We ran DFT-r2SCAN on ZnCu₄AgO₈ in I-4m2 and found that its mean atomic volume is 10.6 Å^3/atom.
When V₇HfGd₇SiO₃₂ in Cm is calculated with DFT-HSE06, the mean atomic volume is 13.3 Å^3/atom.
When Sb₄TeSe₅ in Pmn2₁ is calculated with r²SCAN+rVV10, the mean atomic volume is 28.6 Å^3/atom.
When Lu3C in P-3m1 is calculated with r²SCAN+D4, the mean atomic volume is 22.8 Å^3/atom.